Relaxed structures from a DFT study of Cr on Ta's site at the coherent twin boundary on (112) in Ta (Im-3m)

They can include metastable forms and reference structures, such as a clean host or a free molecule. Learned potentials proposed many of the starting structures, and made any amorphous part.

A guest at one site (CrTa155, net moment 1.7 μB), relaxed in r2SCAN with the slip held:
156
Lattice="0 -9.348 0 8.5867 4.674 0 0 0 35.1495" pbc="T T T"
Ta 0.491 -7.009 0.657
Ta 3.349 -7.031 0.672
Ta 0.491 -2.339 0.657
Ta 3.349 -2.317 0.672
Ta 6.216 -2.338 0.664
Ta 6.216 2.338 0.664
Ta 2.408 -4.674 2.004
Ta 5.272 -4.674 2.005
Ta 8.159 -4.674 2.008
Cr 2.409 0 2.004
Ta 5.245 0 2.001
Ta 8.132 0 2.005
Ta 1.461 -7.03 3.335
Ta 1.461 -2.317 3.335
Ta 7.183 -2.337 3.346
Ta 7.183 2.337 3.346
Ta 4.319 -2.337 3.351
Ta 4.319 2.337 3.351
Ta 0.5 -4.674 4.689
Ta 3.36 -4.674 4.689
Ta 6.235 -4.674 4.701
Ta 0.502 0 4.7
Ta 3.353 0 4.669
Ta 6.217 0 4.688
Ta 2.397 -7.014 6.038
Ta 2.397 -2.334 6.038
Ta 5.256 -2.335 6.043
Ta 8.121 -2.339 6.043
Ta 5.256 2.335 6.043
Ta 8.121 2.339 6.043
Ta 4.302 -4.674 7.35
Ta 1.446 0 7.348
Ta 4.302 0 7.348
Ta 1.441 -4.674 7.351
Ta 7.164 -4.674 7.362
Ta 7.167 0 7.351
Ta 0.584 -7.011 8.755
Ta 3.446 -7.013 8.756
Ta 0.584 -2.337 8.755
Ta 3.446 -2.335 8.756
Ta 6.308 -2.336 8.758
Ta 6.308 2.336 8.758
Ta 2.016 -4.674 10.106
Ta 4.878 -4.674 10.104
Ta 7.74 -4.674 10.109
Ta 2.014 0 10.103
Ta 4.879 0 10.108
Ta 7.74 0 10.105
Ta 0.009 -7.01 11.51
Ta 2.871 -7.012 11.51
Ta 0.009 -2.338 11.51
Ta 2.871 -2.336 11.51
Ta 5.733 -2.338 11.512
Ta 5.733 2.338 11.512
Ta 0.961 -4.674 12.819
Ta 3.822 -4.674 12.818
Ta 6.685 -4.674 12.821
Ta 0.961 0 12.818
Ta 3.823 0 12.82
Ta 6.685 0 12.818
Ta 1.926 -7.011 14.174
Ta 1.926 -2.337 14.174
Ta 4.788 -2.337 14.175
Ta 7.651 -2.337 14.175
Ta 4.788 2.337 14.175
Ta 7.651 2.337 14.175
Ta 0.022 -4.674 15.526
Ta 2.885 -4.674 15.526
Ta 5.747 -4.674 15.526
Ta 0.023 0 15.526
Ta 2.885 0 15.526
Ta 5.747 0 15.526
Ta 0.978 -7.011 16.876
Ta 3.84 -7.011 16.876
Ta 0.978 -2.337 16.876
Ta 3.84 -2.337 16.876
Ta 6.702 -2.337 16.876
Ta 6.702 2.337 16.876
Ta 1.927 -4.674 18.228
Ta 4.789 -4.674 18.228
Ta 7.651 -4.674 18.228
Ta 1.926 0 18.228
Ta 4.789 0 18.228
Ta 7.651 0 18.228
Ta 0.014 -7.011 19.58
Ta 2.876 -7.011 19.58
Ta 0.014 -2.337 19.58
Ta 2.876 -2.337 19.58
Ta 5.738 -2.337 19.58
Ta 5.738 2.337 19.58
Ta 0.969 -4.674 20.93
Ta 3.831 -4.674 20.93
Ta 6.693 -4.674 20.93
Ta 0.969 0 20.93
Ta 3.831 0 20.93
Ta 6.693 0 20.93
Ta 1.927 -7.011 22.282
Ta 1.927 -2.337 22.282
Ta 4.789 -2.337 22.281
Ta 7.652 -2.337 22.281
Ta 4.789 2.337 22.281
Ta 7.652 2.337 22.281
Ta 0.031 -4.674 23.637
Ta 2.893 -4.674 23.638
Ta 5.755 -4.674 23.637
Ta 0.03 0 23.637
Ta 2.893 0 23.637
Ta 5.755 0 23.636
Ta 0.982 -7.011 24.946
Ta 3.844 -7.011 24.946
Ta 0.982 -2.337 24.946
Ta 3.844 -2.337 24.946
Ta 6.706 -2.337 24.945
Ta 6.706 2.337 24.945
Ta 4.698 -4.674 26.35
Ta 1.837 0 26.35
Ta 4.699 0 26.349
Ta 7.561 0 26.349
Ta 1.836 -4.674 26.351
Ta 7.56 -4.674 26.351
Ta 0.406 -7.012 27.7
Ta 3.267 -7.011 27.7
Ta 0.406 -2.336 27.7
Ta 3.267 -2.337 27.7
Ta 6.13 -2.338 27.698
Ta 6.13 2.338 27.698
Ta 2.413 -4.674 29.106
Ta 5.275 -4.674 29.103
Ta 8.138 -4.674 29.106
Ta 2.412 0 29.105
Ta 5.274 0 29.102
Ta 8.137 0 29.104
Ta 1.461 -7.012 30.414
Ta 1.461 -2.336 30.414
Ta 4.323 -2.337 30.413
Ta 7.187 -2.337 30.41
Ta 4.323 2.337 30.413
Ta 7.187 2.337 30.41
Ta 0.497 -4.674 31.769
Ta 3.358 -4.674 31.77
Ta 6.218 -4.674 31.769
Ta 0.496 0 31.774
Ta 3.354 0 31.77
Ta 6.221 0 31.756
Ta 2.396 -7.012 33.124
Ta 2.396 -2.336 33.124
Ta 5.258 -2.333 33.121
Ta 8.122 -2.34 33.117
Ta 5.258 2.333 33.121
Ta 8.122 2.34 33.117
Ta 1.442 -4.674 34.47
Ta 4.302 -4.674 34.469
Ta 7.174 -4.674 34.468
Ta 1.452 0 34.489
Ta 4.302 0 34.459
Ta 7.15 0 34.456

A guest at one site (CrTa155, net moment 1.7 μB), relaxed in r2SCAN with the slip held:
156
Lattice="0 -9.348 0 8.5867 4.674 0 0 0 35.1495" pbc="T T T"
Ta 0.497 -7.011 0.664
Ta 3.359 -7.011 0.663
Ta 0.498 -2.337 0.665
Ta 3.359 -2.337 0.664
Ta 6.22 -2.337 0.663
Ta 6.223 2.337 0.665
Ta 2.409 -4.675 2.017
Ta 5.272 -4.674 2.014
Ta 8.134 -4.673 2.015
Ta 2.409 0.001 2.017
Ta 5.272 0 2.014
Ta 8.134 -0.001 2.015
Ta 1.449 -7.011 3.364
Ta 1.454 -2.337 3.369
Ta 4.314 -2.337 3.367
Ta 7.175 -2.337 3.368
Ta 4.317 2.337 3.357
Ta 7.179 2.337 3.365
Ta 0.492 -4.675 4.72
Ta 3.353 -4.675 4.722
Ta 6.216 -4.672 4.715
Ta 0.492 0.001 4.72
Ta 3.353 0.001 4.722
Ta 6.216 -0.002 4.715
Ta 2.393 -7.011 6.065
Ta 2.39 -2.337 6.073
Ta 5.253 -2.337 6.074
Ta 8.112 -2.337 6.082
Ta 5.24 2.337 6.064
Ta 8.118 2.337 6.072
Ta 1.428 -4.695 7.377
Ta 4.291 -4.684 7.381
Ta 7.158 -4.69 7.365
Ta 1.428 0.021 7.377
Ta 4.291 0.01 7.381
Ta 7.158 0.016 7.365
Cr 0.584 -7.011 8.72
Ta 3.383 -7.011 8.776
Ta 0.586 -2.337 8.773
Ta 3.461 -2.337 8.773
Ta 6.365 -2.337 8.768
Ta 6.291 2.337 8.773
Ta 2.012 -4.689 10.107
Ta 4.878 -4.675 10.116
Ta 7.736 -4.665 10.099
Ta 2.012 0.015 10.107
Ta 4.878 0.001 10.116
Ta 7.736 -0.009 10.099
Ta 0.018 -7.011 11.448
Ta 2.88 -7.011 11.537
Ta 0.007 -2.337 11.508
Ta 2.867 -2.337 11.509
Ta 5.74 -2.337 11.499
Ta 5.729 2.337 11.526
Ta 0.956 -4.684 12.802
Ta 3.822 -4.669 12.822
Ta 6.69 -4.665 12.816
Ta 0.956 0.01 12.802
Ta 3.822 -0.005 12.822
Ta 6.69 -0.009 12.816
Ta 1.923 -7.011 14.172
Ta 1.928 -2.337 14.164
Ta 4.791 -2.337 14.172
Ta 7.656 -2.337 14.162
Ta 4.789 2.337 14.183
Ta 7.654 2.337 14.167
Ta 0.023 -4.676 15.515
Ta 2.886 -4.673 15.521
Ta 5.749 -4.671 15.524
Ta 0.023 0.002 15.515
Ta 2.886 -0.001 15.521
Ta 5.749 -0.003 15.524
Ta 0.977 -7.011 16.868
Ta 3.841 -7.011 16.875
Ta 0.977 -2.337 16.865
Ta 3.837 -2.337 16.873
Ta 6.7 -2.337 16.874
Ta 6.703 2.337 16.867
Ta 1.926 -4.674 18.22
Ta 4.789 -4.673 18.226
Ta 7.65 -4.673 18.221
Ta 1.926 0 18.22
Ta 4.789 -0.001 18.226
Ta 7.65 -0.001 18.221
Ta 0.013 -7.011 19.572
Ta 2.876 -7.011 19.573
Ta 0.012 -2.337 19.571
Ta 2.874 -2.337 19.574
Ta 5.737 -2.337 19.575
Ta 5.738 2.337 19.574
Ta 0.967 -4.674 20.922
Ta 3.829 -4.674 20.925
Ta 6.692 -4.674 20.924
Ta 0.967 0 20.922
Ta 3.829 0 20.925
Ta 6.692 0 20.924
Ta 1.926 -7.011 22.273
Ta 1.926 -2.337 22.275
Ta 4.789 -2.337 22.276
Ta 7.652 -2.337 22.275
Ta 4.788 2.337 22.276
Ta 7.65 2.337 22.275
Ta 0.03 -4.674 23.63
Ta 2.892 -4.674 23.63
Ta 5.754 -4.674 23.631
Ta 0.03 0 23.63
Ta 2.892 0 23.63
Ta 5.754 0 23.631
Ta 0.982 -7.011 24.938
Ta 3.844 -7.011 24.939
Ta 0.982 -2.337 24.938
Ta 3.844 -2.337 24.938
Ta 6.706 -2.337 24.938
Ta 6.706 2.337 24.939
Ta 1.838 -4.674 26.342
Ta 4.7 -4.674 26.343
Ta 7.563 -4.674 26.343
Ta 1.838 0 26.342
Ta 4.7 0 26.343
Ta 7.563 0 26.343
Ta 0.407 -7.011 27.692
Ta 3.27 -7.011 27.692
Ta 0.408 -2.337 27.692
Ta 3.27 -2.337 27.692
Ta 6.132 -2.337 27.692
Ta 6.132 2.337 27.693
Ta 2.415 -4.674 29.096
Ta 5.277 -4.674 29.097
Ta 8.14 -4.674 29.096
Ta 2.415 0 29.096
Ta 5.277 0 29.097
Ta 8.14 0 29.096
Ta 1.464 -7.011 30.405
Ta 1.464 -2.337 30.405
Ta 4.327 -2.337 30.405
Ta 7.189 -2.337 30.404
Ta 4.327 2.337 30.404
Ta 7.189 2.337 30.404
Ta 0.499 -4.674 31.76
Ta 3.361 -4.674 31.76
Ta 6.224 -4.674 31.76
Ta 0.499 0 31.76
Ta 3.361 0 31.76
Ta 6.224 0 31.76
Ta 2.404 -7.011 33.112
Ta 2.402 -2.337 33.112
Ta 5.265 -2.337 33.111
Ta 8.128 -2.337 33.111
Ta 5.266 2.337 33.111
Ta 8.127 2.337 33.111
Ta 1.447 -4.674 34.462
Ta 4.309 -4.673 34.461
Ta 7.171 -4.674 34.461
Ta 1.447 0 34.462
Ta 4.309 -0.001 34.461
Ta 7.171 0 34.461

A guest at one site (CrTa155, net moment 1.3 μB), relaxed in r2SCAN with the slip held:
156
Lattice="0 -9.348 0 8.5867 4.674 0 0 0 35.1495" pbc="T T T"
Ta 0.494 -7.013 0.666
Ta 3.357 -7.012 0.668
Ta 0.494 -2.335 0.666
Ta 3.357 -2.336 0.668
Ta 6.22 -2.337 0.666
Ta 6.22 2.337 0.666
Ta 2.411 -4.674 2.021
Ta 5.268 -4.674 2.019
Ta 8.131 -4.674 2.025
Ta 2.402 0 2.021
Ta 5.269 0 2.007
Ta 8.134 0 2.021
Ta 1.451 -7.012 3.369
Ta 1.451 -2.336 3.369
Ta 4.312 -2.335 3.371
Ta 7.177 -2.341 3.37
Ta 4.312 2.335 3.371
Ta 7.177 2.341 3.37
Ta 0.498 -4.674 4.718
Ta 3.356 -4.674 4.723
Ta 6.225 -4.674 4.721
Ta 0.509 0 4.743
Ta 3.348 0 4.709
Ta 6.204 0 4.708
Ta 2.381 -7.041 6.076
Ta 2.381 -2.307 6.076
Ta 5.253 -2.337 6.069
Ta 8.118 -2.336 6.062
Ta 5.253 2.337 6.069
Ta 8.118 2.336 6.062
Cr 1.444 0 7.34
Ta 1.447 -4.674 7.365
Ta 4.312 -4.674 7.368
Ta 7.213 -4.674 7.374
Ta 4.262 0 7.363
Ta 7.163 0 7.36
Ta 0.596 -7.035 8.736
Ta 0.596 -2.313 8.736
Ta 3.447 -7.015 8.769
Ta 3.447 -2.333 8.769
Ta 6.316 -2.335 8.764
Ta 6.316 2.335 8.764
Ta 2.017 -4.674 10.103
Ta 4.877 -4.674 10.119
Ta 7.715 -4.674 10.125
Ta 1.995 0 10.057
Ta 4.878 0 10.098
Ta 7.754 0 10.097
Ta 0.007 -7.011 11.493
Ta 2.864 -7.027 11.504
Ta 0.007 -2.337 11.493
Ta 2.864 -2.321 11.504
Ta 5.729 -2.335 11.511
Ta 5.729 2.335 11.511
Ta 0.957 -4.674 12.808
Ta 3.817 -4.674 12.819
Ta 6.678 -4.674 12.823
Ta 0.961 0 12.798
Ta 3.824 0 12.808
Ta 6.687 0 12.817
Ta 1.925 -7.013 14.164
Ta 1.925 -2.335 14.164
Ta 4.787 -2.335 14.171
Ta 7.651 -2.337 14.168
Ta 4.787 2.335 14.171
Ta 7.651 2.337 14.168
Ta 0.021 -4.674 15.518
Ta 2.885 -4.674 15.52
Ta 5.748 -4.674 15.522
Ta 0.024 0 15.515
Ta 2.885 0 15.519
Ta 5.747 0 15.524
Ta 0.978 -7.011 16.868
Ta 3.84 -7.012 16.871
Ta 0.978 -2.337 16.868
Ta 3.84 -2.336 16.871
Ta 6.703 -2.337 16.873
Ta 6.703 2.337 16.873
Ta 1.928 -4.674 18.219
Ta 4.791 -4.674 18.222
Ta 7.652 -4.674 18.223
Ta 1.927 0 18.221
Ta 4.79 0 18.224
Ta 7.653 0 18.223
Ta 0.015 -7.011 19.573
Ta 2.877 -7.011 19.573
Ta 0.015 -2.337 19.573
Ta 2.877 -2.337 19.573
Ta 5.74 -2.337 19.574
Ta 5.74 2.337 19.574
Ta 0.97 -4.674 20.923
Ta 3.832 -4.674 20.924
Ta 6.694 -4.674 20.925
Ta 0.97 0 20.924
Ta 3.832 0 20.925
Ta 6.695 0 20.925
Ta 1.929 -7.011 22.275
Ta 1.929 -2.337 22.275
Ta 4.791 -2.337 22.276
Ta 7.654 -2.337 22.276
Ta 4.791 2.337 22.276
Ta 7.654 2.337 22.276
Ta 0.032 -4.674 23.631
Ta 2.894 -4.674 23.631
Ta 5.757 -4.674 23.632
Ta 0.033 0 23.632
Ta 2.895 0 23.631
Ta 5.757 0 23.632
Ta 0.984 -7.011 24.94
Ta 3.846 -7.011 24.94
Ta 0.984 -2.337 24.94
Ta 3.846 -2.337 24.94
Ta 6.708 -2.337 24.94
Ta 6.708 2.337 24.94
Ta 1.838 -4.674 26.344
Ta 4.701 -4.674 26.344
Ta 7.563 -4.674 26.345
Ta 1.838 0 26.344
Ta 4.7 0 26.345
Ta 7.562 0 26.344
Ta 0.407 -7.011 27.695
Ta 3.268 -7.011 27.694
Ta 0.407 -2.337 27.695
Ta 3.268 -2.337 27.694
Ta 6.131 -2.337 27.694
Ta 6.131 2.337 27.694
Ta 2.412 -4.674 29.099
Ta 5.275 -4.674 29.099
Ta 8.137 -4.674 29.099
Ta 2.413 0 29.098
Ta 5.275 0 29.098
Ta 8.137 0 29.099
Ta 1.461 -7.011 30.408
Ta 1.461 -2.337 30.408
Ta 4.324 -2.337 30.407
Ta 7.186 -2.337 30.407
Ta 4.324 2.337 30.407
Ta 7.186 2.337 30.407
Ta 0.495 -4.674 31.764
Ta 3.357 -4.674 31.763
Ta 6.22 -4.674 31.763
Ta 0.496 0 31.762
Ta 3.358 0 31.763
Ta 6.22 0 31.763
Ta 2.398 -7.011 33.115
Ta 2.398 -2.337 33.115
Ta 5.26 -2.337 33.113
Ta 8.123 -2.338 33.114
Ta 5.26 2.337 33.113
Ta 8.123 2.338 33.114
Ta 1.445 -4.674 34.467
Ta 4.306 -4.674 34.465
Ta 7.168 -4.674 34.467
Ta 1.443 0 34.465
Ta 4.307 0 34.463
Ta 7.169 0 34.466

A guest at one site (CrTa155, net moment 1.6 μB), relaxed in r2SCAN with the slip held:
156
Lattice="0 -9.348 0 8.5867 4.674 0 0 0 35.1495" pbc="T T T"
Ta 0.497 -7.011 0.674
Ta 3.354 -7.011 0.668
Ta 0.497 -2.337 0.668
Ta 3.36 -2.337 0.669
Ta 6.22 -2.337 0.669
Ta 6.22 2.337 0.654
Ta 2.406 -4.675 2.022
Ta 5.267 -4.677 2.02
Ta 8.132 -4.671 2.016
Ta 2.406 0.001 2.022
Ta 5.267 0.003 2.02
Ta 8.132 -0.003 2.016
Ta 1.463 -7.011 3.395
Ta 1.449 -2.337 3.369
Ta 4.31 -2.337 3.367
Ta 7.182 -2.337 3.369
Ta 4.307 2.337 3.357
Ta 7.159 2.337 3.354
Ta 0.49 -4.672 4.706
Ta 3.347 -4.693 4.719
Ta 6.215 -4.674 4.712
Ta 0.49 -0.002 4.706
Ta 3.347 0.019 4.719
Ta 6.215 0 4.712
Cr 2.392 -7.011 6.058
Ta 2.391 -2.337 6.057
Ta 5.255 -2.337 6.057
Ta 8.144 -2.337 6.061
Ta 5.222 2.337 6.055
Ta 8.112 2.337 6.058
Ta 1.447 -4.692 7.342
Ta 1.447 0.018 7.342
Ta 4.296 -4.681 7.362
Ta 7.166 -4.675 7.36
Ta 4.296 0.007 7.362
Ta 7.166 0.001 7.36
Ta 3.437 -7.011 8.735
Ta 0.593 -7.011 8.759
Ta 0.583 -2.337 8.757
Ta 3.451 -2.337 8.753
Ta 6.328 -2.337 8.765
Ta 6.295 2.337 8.753
Ta 2.016 -4.676 10.096
Ta 4.879 -4.673 10.1
Ta 7.744 -4.676 10.106
Ta 2.016 0.002 10.096
Ta 4.879 -0.001 10.1
Ta 7.744 0.002 10.106
Ta 0.012 -7.011 11.511
Ta 2.872 -7.011 11.501
Ta 0.008 -2.337 11.509
Ta 2.871 -2.337 11.504
Ta 5.736 -2.337 11.51
Ta 5.733 2.337 11.509
Ta 0.962 -4.674 12.815
Ta 3.824 -4.675 12.814
Ta 6.686 -4.673 12.819
Ta 0.962 0 12.815
Ta 3.824 0.001 12.814
Ta 6.686 -0.001 12.819
Ta 1.928 -7.011 14.167
Ta 1.928 -2.337 14.17
Ta 4.79 -2.337 14.171
Ta 7.652 -2.337 14.174
Ta 4.789 2.337 14.171
Ta 7.65 2.337 14.172
Ta 0.022 -4.673 15.524
Ta 2.884 -4.674 15.521
Ta 5.746 -4.674 15.523
Ta 0.022 -0.001 15.524
Ta 2.884 0 15.521
Ta 5.746 0 15.523
Ta 0.976 -7.011 16.873
Ta 3.838 -7.011 16.872
Ta 0.978 -2.337 16.873
Ta 3.839 -2.337 16.872
Ta 6.702 -2.337 16.874
Ta 6.701 2.337 16.874
Ta 1.926 -4.674 18.224
Ta 4.788 -4.674 18.224
Ta 7.651 -4.674 18.225
Ta 1.926 0 18.224
Ta 4.788 0 18.224
Ta 7.651 0 18.225
Ta 0.012 -7.011 19.576
Ta 2.874 -7.011 19.575
Ta 0.013 -2.337 19.576
Ta 2.874 -2.337 19.575
Ta 5.736 -2.337 19.576
Ta 5.737 2.337 19.576
Ta 0.968 -4.674 20.926
Ta 3.83 -4.674 20.926
Ta 6.692 -4.674 20.926
Ta 0.968 0 20.926
Ta 3.83 0 20.926
Ta 6.692 0 20.926
Ta 1.927 -7.011 22.277
Ta 1.926 -2.337 22.277
Ta 4.789 -2.337 22.277
Ta 7.651 -2.337 22.277
Ta 4.789 2.337 22.277
Ta 7.651 2.337 22.277
Ta 0.03 -4.674 23.633
Ta 2.892 -4.674 23.633
Ta 5.754 -4.674 23.633
Ta 0.03 0 23.633
Ta 2.892 0 23.633
Ta 5.754 0 23.633
Ta 0.981 -7.011 24.941
Ta 3.844 -7.011 24.941
Ta 0.982 -2.337 24.941
Ta 3.844 -2.337 24.941
Ta 6.706 -2.337 24.941
Ta 6.706 2.337 24.941
Ta 1.837 -4.674 26.345
Ta 4.7 -4.674 26.345
Ta 7.562 -4.674 26.345
Ta 1.837 0 26.345
Ta 4.7 0 26.345
Ta 7.562 0 26.345
Ta 0.407 -7.011 27.695
Ta 3.27 -7.011 27.696
Ta 0.408 -2.337 27.696
Ta 3.27 -2.337 27.695
Ta 6.132 -2.337 27.695
Ta 6.133 2.337 27.695
Ta 2.415 -4.674 29.1
Ta 5.277 -4.674 29.099
Ta 8.14 -4.674 29.099
Ta 2.415 0 29.1
Ta 5.277 0 29.099
Ta 8.14 0 29.099
Ta 1.464 -7.011 30.407
Ta 1.465 -2.337 30.409
Ta 4.326 -2.337 30.408
Ta 7.188 -2.337 30.407
Ta 4.327 2.337 30.408
Ta 7.189 2.337 30.407
Ta 0.499 -4.675 31.763
Ta 3.361 -4.674 31.764
Ta 6.223 -4.673 31.761
Ta 0.499 0.001 31.763
Ta 3.361 0 31.764
Ta 6.223 -0.001 31.761
Ta 2.4 -7.011 33.116
Ta 2.403 -2.337 33.117
Ta 5.264 -2.337 33.114
Ta 8.125 -2.337 33.115
Ta 5.263 2.337 33.111
Ta 8.127 2.337 33.115
Ta 1.445 -4.675 34.467
Ta 4.308 -4.674 34.465
Ta 7.171 -4.674 34.463
Ta 1.445 0.001 34.467
Ta 4.308 0 34.465
Ta 7.171 0 34.463

A guest at one site (CrTa155, net moment 1.5 μB), relaxed in r2SCAN with the slip held:
156
Lattice="0 -9.348 0 8.5867 4.674 0 0 0 35.1495" pbc="T T T"
Cr 0.495 -7.011 0.655
Ta 3.331 -7.011 0.654
Ta 0.495 -2.337 0.655
Ta 3.36 -2.337 0.654
Ta 6.246 -2.337 0.655
Ta 6.218 2.337 0.655
Ta 2.412 -4.671 1.999
Ta 5.275 -4.675 1.996
Ta 8.142 -4.653 1.988
Ta 2.412 -0.003 1.999
Ta 5.275 0.001 1.996
Ta 8.142 -0.021 1.988
Ta 1.447 -7.011 3.317
Ta 1.456 -2.337 3.339
Ta 7.184 -2.337 3.347
Ta 4.313 2.337 3.341
Ta 7.184 2.337 3.34
Ta 4.333 -2.337 3.351
Ta 0.5 -4.676 4.685
Ta 3.359 -4.676 4.69
Ta 6.224 -4.671 4.688
Ta 0.5 0.002 4.685
Ta 3.359 0.002 4.69
Ta 6.224 -0.003 4.688
Ta 2.394 -7.011 6.039
Ta 2.392 -2.337 6.044
Ta 8.121 -2.337 6.042
Ta 5.257 2.337 6.044
Ta 8.117 2.337 6.043
Ta 5.254 -2.337 6.055
Ta 1.441 -4.675 7.352
Ta 4.303 -4.674 7.355
Ta 7.167 -4.673 7.353
Ta 1.441 0.001 7.352
Ta 4.303 0 7.355
Ta 7.167 -0.001 7.353
Ta 0.586 -7.011 8.756
Ta 3.448 -7.011 8.757
Ta 0.584 -2.337 8.755
Ta 3.446 -2.337 8.756
Ta 6.31 -2.337 8.76
Ta 6.31 2.337 8.759
Ta 2.016 -4.675 10.108
Ta 4.879 -4.674 10.109
Ta 7.74 -4.674 10.107
Ta 2.016 0.001 10.108
Ta 4.879 0 10.109
Ta 7.74 0 10.107
Ta 0.01 -7.011 11.511
Ta 2.872 -7.011 11.512
Ta 0.009 -2.337 11.511
Ta 2.871 -2.337 11.512
Ta 5.734 -2.337 11.513
Ta 5.734 2.337 11.512
Ta 0.96 -4.674 12.82
Ta 3.822 -4.674 12.82
Ta 6.685 -4.674 12.82
Ta 0.96 0 12.82
Ta 3.822 0 12.82
Ta 6.685 0 12.82
Ta 1.926 -7.011 14.176
Ta 1.926 -2.337 14.176
Ta 4.788 -2.337 14.176
Ta 7.651 -2.337 14.176
Ta 4.788 2.337 14.176
Ta 7.651 2.337 14.176
Ta 0.022 -4.674 15.527
Ta 2.884 -4.674 15.527
Ta 5.746 -4.674 15.527
Ta 0.022 0 15.527
Ta 2.884 0 15.527
Ta 5.746 0 15.527
Ta 0.977 -7.011 16.878
Ta 3.84 -7.011 16.878
Ta 0.977 -2.337 16.878
Ta 3.84 -2.337 16.878
Ta 6.702 -2.337 16.878
Ta 6.702 2.337 16.877
Ta 1.926 -4.674 18.229
Ta 4.789 -4.674 18.229
Ta 7.651 -4.674 18.229
Ta 1.926 0 18.229
Ta 4.789 0 18.229
Ta 7.651 0 18.229
Ta 0.013 -7.011 19.581
Ta 2.876 -7.011 19.581
Ta 0.014 -2.337 19.581
Ta 2.876 -2.337 19.581
Ta 5.738 -2.337 19.581
Ta 5.738 2.337 19.581
Ta 0.969 -4.674 20.932
Ta 3.831 -4.674 20.931
Ta 6.693 -4.674 20.931
Ta 0.969 0 20.932
Ta 3.831 0 20.931
Ta 6.693 0 20.931
Ta 1.927 -7.011 22.283
Ta 1.927 -2.337 22.283
Ta 4.789 -2.337 22.283
Ta 7.652 -2.337 22.283
Ta 4.789 2.337 22.282
Ta 7.652 2.337 22.283
Ta 0.03 -4.674 23.639
Ta 2.893 -4.674 23.638
Ta 5.755 -4.674 23.638
Ta 0.03 0 23.639
Ta 2.893 0 23.638
Ta 5.755 0 23.638
Ta 0.981 -7.011 24.948
Ta 3.843 -7.011 24.946
Ta 0.981 -2.337 24.948
Ta 3.844 -2.337 24.947
Ta 6.706 -2.337 24.947
Ta 6.706 2.337 24.947
Ta 1.837 -4.674 26.352
Ta 4.699 -4.674 26.35
Ta 7.561 -4.673 26.351
Ta 1.837 0 26.352
Ta 4.699 0 26.35
Ta 7.561 -0.001 26.351
Ta 0.404 -7.011 27.703
Ta 3.267 -7.011 27.699
Ta 0.407 -2.337 27.703
Ta 3.268 -2.337 27.7
Ta 6.129 -2.337 27.702
Ta 6.131 2.337 27.702
Ta 2.411 -4.675 29.106
Ta 5.274 -4.674 29.104
Ta 8.136 -4.673 29.107
Ta 2.411 0.001 29.106
Ta 5.274 0 29.104
Ta 8.136 -0.001 29.107
Ta 1.456 -7.011 30.417
Ta 1.46 -2.337 30.416
Ta 4.321 -2.337 30.414
Ta 7.184 -2.337 30.42
Ta 4.323 2.337 30.404
Ta 7.186 2.337 30.415
Ta 0.491 -4.676 31.774
Ta 3.353 -4.677 31.771
Ta 6.218 -4.671 31.769
Ta 0.491 0.002 31.774
Ta 3.353 0.003 31.771
Ta 6.218 -0.002 31.769
Ta 2.394 -7.011 33.112
Ta 2.394 -2.337 33.119
Ta 5.264 -2.337 33.118
Ta 8.13 -2.337 33.141
Ta 5.245 2.337 33.108
Ta 8.121 2.337 33.12
Ta 1.435 -4.695 34.471
Ta 4.302 -4.673 34.463
Ta 7.165 -4.677 34.46
Ta 1.435 0.021 34.471
Ta 4.302 -0.001 34.463
Ta 7.165 0.003 34.46
